Computed values

- RhCl(PF3)2* → Rh(PF3)2* + Cl* on Rh(211) already carrying 7.9 × 10¹⁴ O adatoms/cm², surface cell area 1.78 nm²: optB88-vdW//rev-vdW-DF2 (remark: the same calculation in rev-vdW-DF2 missed its lab check on clean surfaces' barriers; the surface itself rearranges; the layer rearranges into a higher form than its reference, and a lower one may exist; it may split as it lands; the barrier may be far too high, as the path may not begin at the reactant's lowest pose; the saddle has no imaginary mode on a rigid slab) activation barrier from the adsorbed reactant 0.60 eV
- CH3CH(CH3)OH* → CH3CH(CH3)O* + H* on Ru(0001) already carrying 11.8 × 10¹⁴ F adatoms/cm², surface cell area 1.02 nm²: optB88-vdW//rev-vdW-DF2 (remark: the same calculation in rev-vdW-DF2 missed its lab check on clean surfaces' barriers) activation barrier from the adsorbed reactant 2.18 eV, energy of the transition state relative to the gas-phase reactant 0.50 eV, energy of the transition state less that on the clean surface, both relative to the gas 0.72 eV